First-principles data

* diamond (carbon), point defect Au(C), charge +1, spin 1, about C3v symmetry, nucleus: C with 3 C at 1.50 Å and 1 Au at 1.90 Å, 1.9 Å from the atom with the most spin: r2SCAN on HSE06 geometries (remark: in a test radical the isotropic part was over 25% off the all-electron value) ¹³C Fermi contact term a -3.55 MHz, dipolar ¹³C hyperfine coupling constant T (A∥ = a_iso + 2T) -1.19 MHz
* 4H-SiC [P63mc], Ga on Si's site next to O on C's site, 4H polytype, charge 0, spin 1/2, on the hexagonal site of Si and the quasi-cubic site of C, about C1 symmetry, nucleus: C with 4 Si at 1.88 to 1.89 Å, 4.6 Å from the atom with the most spin: r2SCAN on HSE06 geometries (remark: in a test radical the isotropic part was over 25% off the all-electron value) ¹³C Fermi contact term a 30.2 MHz, dipolar ¹³C hyperfine coupling constant T (A∥ = a_iso + 2T) 1.12 MHz